Computed values

With r2SCAN+rVV10, we obtain for the 2D heterojunction of monolayer WSe₂ and polar α-In₂Se₃-structured monolayer Ga₂Se₃ (2×2 on √3×√3R30° cells, polar layer strained, change on switching the dipole from away from WSe₂ to toward it) (remark: not checked against measurements) a change in the electrostatic potential step (vacuum above minus below) of 2.397 V.